- Ag2MgSiTe4 (space group #82), temperature: 600, bands: hse06, carriers: electrons, doping: 19: phonons at Γ and the response to a field (r²SCAN) ε_static as supplied to AMSET 9.8, effective energy of the polar optical phonons 23 meV